At the DD-RSH-CAM level, a rhodium substitutional on germanium (RhGe) in ordered GeSe0.25S0.75 [P-1, No. 2] (an ordered alloy, on the 2i site with 2 S + 1 Se neighbours at a mean 2.48 Å) shows a nearest-neighbour Rh–S distance, charge state -3 of 2.30 angstrom and an off-centre displacement of the Rh atom at charge -3 of 1.02 angstrom.
At the HSE06 level, a sulfur–nitrogen defect pair (SO–NO) in monoclinic hafnium oxide (in its lowest form at each charge) (remark: not checked against measurements) shows a lowest principal value of the force dipole tensor at defect charge q = +1, Fermi level at the top of the valence band (positive when it dilates the crystal) of 4.1 eV, an intermediate principal value of the elastic dipole tensor (positive = expansive) for charge state +1, Fermi level at the VBM of 11.2 eV and a largest elastic dipole eigenvalue at charge +1, Fermi energy at the valence-band maximum (positive if the lattice expands) of 19.8 eV.
At the optB86b-vdW on r2SCAN geometries level, interstitial iron (Fe_{i}) in tantalum disilicide [P6_222, No. 180] (remark: not checked against measurements) shows a heat of solution of Fe from bulk iron of 1.39 eV.
According to PBEsol, nickel atoms randomly occupying ruthenium lattice sites in ruthenium aluminide [Pm-3m, No. 221] (11.8 per 100 lattice sites, or 24% of the Ru sites) has a density of states at the Fermi level of 0.56 states/(eV atom).
According to HSE06 on r2SCAN+rVV10 geometries, a freestanding (001)-oriented Hf0.5Zr0.5O2 thin film 6 cation layers thick, cut from the ferroelectric orthorhombic Pca2_1 phase (polar axis c, Hf and Zr in alternate planes, with 3 H2O taken up on each face per 26 Å² cell, faces named by its polarization as cut) (remark: the same calculation in r2SCAN+rVV10 missed its lab check; the film left that phase as it relaxed, and what it became depends on the search; rough, as the bare film leaves this phase) has a total-energy change on adsorption per H2O added to the pristine slab (negative if stabilizing) of -0.957 eV.
According to r2SCAN ΔSCF on r2SCAN+rVV10 geometries, an I atom (bonded to Zr of the surface; accepting an H bond from O) of reacted HI (split into I (on Zr) and H (on O)) on bare monoclinic ZrO2(-111) (coverage 0.75 per nm²) (remark: its lab check passed, but had no case like this; other products may be lower) has an I 3d5/2 core ionization energy (relative to the vacuum level of the surface with no adsorbate, calibrated using one experimental peak) of 624.00 eV.
At the r2SCAN-D4/SMD//B3LYP-D4 level, hydrolysis of the Si–O bond in the SiO2 cluster model Si(OSiH3)(OH)2-OSiH3 by H2O in aqueous solution (no further explicit waters, etchant at 1 mol/L, associative path) (remark: this method missed its lab check) shows a reactant-complex free energy at 25 °C, referenced to the free reactants of 5.1 kJ/mol, an activation free energy from the separated reactants to the first transition state (Si–O bond formation) at 25 °C of 101.1 kJ/mol, a relative Gibbs energy of the intermediate adduct (25 °C, separated reactants taken as zero) of 91.5 kJ/mol, a G_rel of transition state 2 (H transfer and Si–O bond rupture, 25 °C, zero at the isolated reactants) of 133.3 kJ/mol and a Gibbs free energy change from the separated reactants to the product complex at 25 °C of 30.2 kJ/mol.
At the r2SCAN level, an O atom (bonded to 1 In and 3 Zn; 3.11 Å from the defect) at an O vacancy holding one H (charge -1; as H on metal; the missing O was bonded to 2 In and 2 Zn; nearest metals In at 2.0 Å, Zn at 2.0 Å, In at 2.1 Å, Zn at 2.3 Å and Ga at 3.4 Å) in amorphous 2:1:2 indium-gallium-zinc oxide (remark: such values missed their lab check; a learned potential made the glass; it may ionize in a larger cell; metals trap two of the electrons, and in HSE06 such forms are almost never as stable as charge +1) shows a ¹⁷O quadrupole coupling constant (C_Q) of -2.94 MHz and an asymmetry ηQ of the quadrupole coupling tensor of 0.70.
According to LAK on r2SCAN geometries, a Zn atom (with a share of the trapped electrons; neighbours O at 1.97, 1.99 and 2.05 Å; nearest metal Ga at 2.34 Å; 2.59 Å from the defect) at interstitial H (charge -1; as a hydroxyl; nearest metals Zn at 2.5 Å, Zn at 2.6 Å, Zn at 3.0 Å, Ga at 3.0 Å and Zn at 3.2 Å) in amorphous GaZnO_x (Ga/Zn = 1/1) (remark: such values missed their lab check; a learned potential made the glass; metals trap two of the electrons) has a zinc-67 quadrupolar coupling C_Q of -28.1 MHz and an asymmetry ηQ of the quadrupole coupling tensor of 0.39.
According to harmonic transition-state theory on rev-vdW-DF2, the reaction Ir(MeCp)(chd)* → Ir(MeCp)* + chd* on Ir(211) precovered with 5.5 H per nm² (1.82 nm² cell, chd: 1,3-cyclohexadiene) (remark: this method missed its lab check on clean surfaces' barriers; an adsorbate's ring lies on the surface, and has nearly left its metal; may be too fast, as any rise to the separated fragments isn't counted) has a log10 of the forward rate coefficient in s⁻¹ at 200 °C of 9.3, a log10 of the forward rate coefficient in s⁻¹ at 300 °C of 10.0 and a log10 of the forward rate coefficient in s⁻¹ at 400 °C of 10.4.
According to RPBE//r2SCAN+rVV10, the reaction N(g) → N(surface) on N-covered Rh(100) at a coverage of 10.5 N atoms/nm², starting from the clean surface (1.15 nm² cell) (remark: r2SCAN+rVV10 missed its lab check; a rebuilt layer, which a real surface needn't reach; r2SCAN+rVV10's magnetism here may be an artefact) has a mean reaction energy between zero coverage and this coverage of -4.71 eV.
At the PBEsol on HSE06 geometries level, a hydrogen–carbon defect pair (H_{i}–C_{N}) in c-boron nitride (charge -1, spin 1/2, about Cs symmetry, nucleus: B with 1 H at 1.39 Å, 2 N at 1.51 Å and 1 C at 1.52 Å, with the most spin) (remark: this charge is never the stable one) shows an a_iso(¹¹B) of 38.9 MHz, a ¹¹B anisotropic hyperfine constant b (A∥ = a + 2b) of 27.4 MHz, an e²qQ/h for ¹¹B of -1.53 MHz and a local spin population from Voronoi analysis of 0.260 electrons.
At the harmonic transition-state theory on rev-vdW-DF2 level, the reaction Al(CH3)2Cl* → Al(CH3)Cl* + CH3* on Al-terminated Al3Ta(110) precovered with 7.2 Br per nm² (1.4 nm² cell) (remark: this method missed its lab check on clean surfaces' barriers; the surface itself rearranges; the layer rearranges into a lower form than its reference; the barrier may be far too high, as the path may not begin at the reactant's lowest pose; counts from the reactant's rearranged layer; the top may be too high, as its layer is in a higher form than the reactant's; may include a further rebuilding of the surface; may be too fast, as any rise to the separated fragments isn't counted) shows a log10 of the forward rate coefficient in s⁻¹ at 200 °C of -1.9, a log10 of the forward rate coefficient in s⁻¹ at 300 °C of 0.6 and a log10 of the forward rate coefficient in s⁻¹ at 400 °C of 2.3.
At the ωB97M-V//r2SCAN+rVV10 level, the reaction O-VO(OiPr)2* + H2O → O-V(OH)2(OiPr)2* (addition across a double bond; following O-H* + VO(OiPr)3 → O-VO(OiPr)2* + iPrOH; the grafted V is bonded to one O of the surface) on silanol-terminated SiO2(101) in the α-cristobalite structure, αOH = 4.9 OH/nm² (single silanols only) (1.63 nm² cell) (remark: not checked against measurements) shows a precursor-state adsorption energy before reaction (negative = bound) of -0.66 eV, a product energy referenced to the separated reactants of 0.55 eV and an energy of the product at the best site found, relative to the separated reactants of 0.38 eV.
According to LDA, In-Gd co-doped wurtzite AlN with 8.33% In and 8.33% Gd on the cation sites (stress-free, one quasi-random Al40In4Gd4N48 cell, single domain) (remark: the same calculation in r2SCAN+rVV10 missed its lab check) has a piezoelectric charge coefficient (d33) of 7.3 pm/V, a piezoelectric charge coefficient (d31) of -3.2 pm/V, a piezoelectric charge coefficient (d15) of -4.5 pm/V and a piezoelectric strain coefficient d33,f of a laterally clamped film, along c of 4.99 pm/V.
According to PBEsol ΔSCF on HSE06 geometries, a Zn atom (bonded to 4 O at 1.92 to 2.07 Å; 2.4 Å from the defect's centre; 6.1 Å into the amorphous InGaZnO4 from the other interface) at an O vacancy with added H (charge +3; 6.3 Å into the amorphous InGaZnO4 from the interface) in a stack of amorphous SiO2 on amorphous InGaZnO4 (remark: atoms' shifts narrowly missed their lab check; one small model of the interface; includes a wider rearrangement of the stack; an unsure alignment; atoms move off their sites; the passivant doesn't stay bonded at the defect) has a Zn 2p chemical shift from the average binding energy in the bulk-like region of the amorphous InGaZnO4 in the absence of the defect of 0.54 eV, a Zn 2p ΔBE (initial-state part, ref. mean BE inside a-InGaZnO4 without the defect) of 0.77 eV and a final-state shift ΔEFS(Zn 2p) vs. the mean line inside a-InGaZnO4 without the defect of -0.23 eV.
According to r2SCAN on HSE06 geometries, a selenium–selenium defect pair (SeSi–SeSi) in diamond cubic silicon [Fd-3m, No. 227] (charge +1, spin 1/2, about D3d symmetry, nucleus: Se with 3 Si at 2.40 Å, part of the defect, 2.4 Å from the atom with the most spin, mean of 2 alike) (remark: probably depends on the cell's size; sensitive to the k-mesh) has a local spin population from Voronoi analysis of 0.013 electrons.
According to rev-vdW-DF2, the band of the Si-N stretch of NH bonded to two Si (mixed with the Si-F stretch of F bonded to Si; one mode per cell) on amorphous Si3N4 with 4.3 F and 4.3 NH per nm² (1.2 nm² cell) (remark: such values missed their lab check in r2SCAN+rVV10; one small patch, and a learned potential made the glass) has a harmonic vibrational frequency of 906 cm-1.
At the ωB97M-V//ωB97X-D3(BJ) (ωB97X-V for some structures) level, the gas-phase ligand exchange Ru(acac)2(CO)2 + AlCl3 → Ru(acac)Cl(CO)2 + Al(acac)Cl2 (acac: acetylacetonate) shows an Eckart tunnelling factor κ at 100 °C for the highest TS of 1, an Eckart tunnelling factor κ at 200 °C for the highest TS of 1, an Eckart tunnelling factor κ at 300 °C for the highest TS of 1 and an Eckart tunnelling factor κ at 400 °C for the highest TS of 1.
At the r2SCAN-D4/SMD//B3LYP-D4 level, hydrolysis of the Ge–O bond in the GeO2 cluster model Ge(OGeH3)2(OH)-OGeH3 by H2O in aqueous solution (3 further explicit waters, in pure water, an alternative to the lowest path found, associative path) (remark: this method missed its lab check) shows an activation free energy at 25 °C (largest rise from the reactants or any earlier minimum) of 46.6 kJ/mol.
At the r2SCAN + dilute-defect thermodynamics with r2SCAN vibrations level, Lu_Si–Si_i complex in lutetium monosilicide [Cmcm, No. 63] (lowest such form found) (remark: not checked against measurements) shows a log10 of the equilibrium defect site fraction (per lattice site) at 400 °C, on-stoichiometry of -46.4, a lg cd at thermal equilibrium, 400 °C, +0.2 at.% Lu off stoichiometry, cd per lattice site of -33.7 and a lg cd at thermal equilibrium, 400 °C, +0.2 at.% Si off stoichiometry, cd per lattice site of -54.9.
According to HSE06 ΔSCF on r2SCAN geometries, a random atom in amorphous 2:1:3 indium-gallium-zinc oxide (defect-free) (remark: not checked against measurements; a learned potential made the glass) has an O 1s XPS binding-energy shift from the element's mean in the defect-free film (56-site average) of 0.02 eV, an O 1s BE shift vs. the defect-free film's O mean (lowest of 56 sites) of -1.18 eV, a ΔBE(O 1s) relative to the O mean in the defect-free film (max of 56 sites) of 0.86 eV, a 1-sigma scatter of the oxygen 1s core-electron binding energy shift (ΔCEBE) across 56 sites of 0.42 eV, an O 1s core-level binding energy shift relative to the O average in the defect-free film, averaged over the 3 sites bonded to 1 Ga and 2 Zn of -0.08 eV and an O 1s core-level binding energy shift relative to the O average in the defect-free film, averaged over the 3 sites bonded to 1 Ga and 3 Zn of 0.39 eV.
At the r2SCAN+rVV10 level, a shorted capacitor of wurtzite Al0.86B0.14N (0001) between Ta(111) electrodes (8 cation planes thick, ordered alloy with zigzag chains of the rarer cation, bcc Ta strained to fit the film, single domain, at the interface that the polarization points toward) (remark: not checked against measurements; an electrode reconstructed; an interface reacted) shows an interfacial B–Ta contact density (B in the film, Ta in the electrode) of 1.8 per nm², a smallest interatomic separation between film-side B and electrode-side Ta of 2.67 angstrom and a mean contact distance between the film's boron and the electrode's tantalum atoms of 2.67 angstrom.
According to r2SCAN, an O atom (bonded to 3 Ga and 1 Zn; 3.17 Å from the defect) at an O vacancy (charge +2; the missing O was bonded to 1 In and 2 Ga; nearest metals In at 2.4 Å, Ga at 2.4 Å, Zn at 2.7 Å, Zn at 2.8 Å and Zn at 3.0 Å) in amorphous 1:2:1 indium-gallium-zinc oxide (remark: not checked against measurements; a learned potential made the glass; without the cell's charged background, about 0.2 eV higher per unit of positive charge; with the core hole its sign may differ) has an O 1s binding energy shift without final-state effects, relative to the O average in the defect-free film of 0.17 eV and a change in the atom's initial-state O 1s binding energy on introducing the defect of -0.01 eV.
At the B3LYP-D4/C-PCM level, TS1, in water, for the OH⁻ anion, accompanied by N(CH3)4⁺, cleaving the Si-Ge bond of SiH3-GeH3 (SiGe cluster model) (3 further explicit waters, etchant at 1 mol/L, its parts already together, associative path; at this point: Si-O forms) shows a Si(central)–Ge(leaving) bond length of 2.383 angstrom, an imaginary frequency magnitude of 106 cm-1, a forming Si–O bond distance of 2.419 angstrom and an angle of the bond being formed to the leaving-group bond of 80 °.
At the r2SCAN level, a beryllium–boron defect pair (Be_{i}–B_{Ga}) in wurtzite gallium nitride (charge 0, C1 but nearly Cs symmetry, local vibrational mode: the 3rd highest of 13) shows a harmonic frequency of 930 cm-1, a harmonic wavenumber ν̃ after ¹¹B → ¹⁰B isotope substitution of the defect boron atom of 931 cm-1 and a harmonic LVM frequency for ¹⁵N instead of ¹⁴N at one nitrogen located 1.43 Å from the defect boron of 923 cm-1.
According to DD-PBE0 on HSE06 geometries, Pt on Mg's site in MgO [Fm-3m] (charge +1, spin 1/2, about D4h symmetry, nucleus: Mg with 6 O at 2.07 to 2.15 Å, 3.01 Å from the atom with the most spin, mean of 8 alike) has an e²qQ/h for ²⁵Mg of 2.30 MHz and a local spin population from Voronoi analysis of -0.002 electrons.
At the r2SCAN on HSE06 geometries level, Ge on Al's site next to Ge on Al's site in alpha-Al2O3 [R-3c] (charge +1, spin 1/2, about C3 symmetry, nucleus: Ge with 3 O at 1.89 Å, part of the defect and with the most spin) (remark: this charge is never the stable one) shows a ⁷³Ge NQCC (eQV_zz/h) of -18.4 MHz and a local spin population from Voronoi analysis of 0.407 electrons.
At the r2SCAN+rVV10//rev-vdW-DF2 level, the reaction Hf(HN(CH3)2)(N(CH3)2)2N* → Hf(N(CH3)2)2N* + HN(CH3)2* on Hf/N-terminated HfN(100) (remark: the same calculation in rev-vdW-DF2 missed its lab check; no saddle, and the path may rise further) shows a barrier along the proposed path, relative to the adsorbed reactant of 1.12 eV.
At the r2SCAN+rVV10 level, a polar orthorhombic Hf0.5Zr0.5O2(001) thin film (space group Pca2_1) with silicon-terminated CoSi2(001) top and bottom electrodes shorted together (8 cation planes thick, ordered alloy, fluorite-type CoSi2 strained to fit the film, abrupt single-domain model, polarization counted from cubic fluorite, with 1/2 O removed and 1/2 F added for each outermost cation at its top interface, polarized away from the top interface, at the interface that the polarization points toward) (remark: not checked against measurements; the electrode is strained by up to 5.1%) shows an interfacial separation (outermost film cations to first electrode plane) of 2.30 angstrom, a rumpling of the electrode's first atomic plane of 0.07 angstrom, an areal Bader charge density of the nearer half of the electrode of 1.49 e/nm², a ⟨q_Bader⟩ of the film's outermost O atoms of -1.49 e and a signed distance from the film's outermost cation plane to its outermost oxygen atom (outward positive) of 0.61 angstrom.
At the HSE06 level, a gallium–aluminum defect pair (GaGe–AlGe) in argutite (germanium dioxide) (in its lowest form at each charge) (remark: the pair may not be bound; not checked against measurements) shows a lowest principal value of the force dipole tensor at defect charge q = -2, Fermi level at the top of the valence band (positive when it dilates the crystal) of 5.1 eV, an intermediate principal value of the elastic dipole tensor (positive = expansive) for charge state -2, Fermi level at the VBM of 6.4 eV and a largest elastic dipole eigenvalue at charge -2, Fermi energy at the valence-band maximum (positive if the lattice expands) of 6.7 eV.
According to r2SCAN, an oxygen–vacancy defect pair (O_{i}–Vac_{Si}) in zinc-blende Si0.5Ge0.5 (an ordered alloy, net spin 0 μB at charge 0 and 1 μB at charge -1) (remark: the same atoms are lower as another defect; such energies were too low in their lab check) has a vertical emission energy for radiative electron capture at charge state 0 of 0.35 eV, a vertical optical transition energy for electron ionization at q = -1 of 0.52 eV, a vertical emission energy for radiative hole capture at charge state -1 of 0.25 eV and a vertical hole photoionization energy of the defect in charge state 0 of 0.42 eV.